PBEsol gives trigonal CdPbTe2 (space group P3m1, No. 156) an E_form of -0.2 eV atom⁻¹.